[r²SCAN+rVV10] C8H9IO2 in Cmc2_1: dE_g/dP = -164 meV/GPa, calculated band gap volume deformation potential = 1.83 eV, calculated V(∂Eg^dir/∂V) = 1.31 eV, inverse volume compressibility = 11.2 GPa
[r²SCAN] Pt5ZnBi in P4/mmm: N_5d(EF) of Pt in states/(eV·Pt atom) = 0.51, N_3d(EF) of Zn in states/(eV·Zn atom) = 0.009, N_6s(EF) of Bi in states/(eV·Bi atom) = 0.025, N_6p(EF) of Bi in states/(eV·Bi atom) = 0.29